Calculated properties

Compound  Case  Functional  Remark  Onset of the O K-edge absorption (where the cross-section reaches 0.25 Mb) [eV]  Centroid of the O K-edge absorption (over 528 to 548 eV) [eV]  Peak energy of the O K-edge absorption (1st of 2 peaks) [eV]  Peak energy of the O K-edge absorption (2nd of 2 peaks) [eV]
amorphous InGaZnO4 of low density (5.53 g/cm³)  O atom (neighbours Ga at 1.83 Å (which has 4 O), Ga at 1.90 Å (5 O), Zn at 1.97 Å (4 O)), defect-free, quenched sample 4, 1 eV broadening, energy scale calibrated to ZnO's measured peak  r2SCAN with a full core hole  such values missed their lab check; a learned potential made the glass  532.54  538.66  535.1  538.2